Calculated properties

HISS gives a sheet of PbMn2Br6 in C2/m (2 layers) a total magnetic moment per atom of 1.1 Bohr magnetons per atom.